BaSrZnWO6 (F-43m) by the Bethe-Salpeter equation (on r²SCAN's bands) => total oscillator strength of the lowest bright exciton 2.09 per nm³, singlet–triplet energy gap ΔE_ST 351.6 meV, S_1 exciton binding energy (BSE) 1.087 eV, energy of the first bright exciton relative to the lowest singlet exciton 318 meV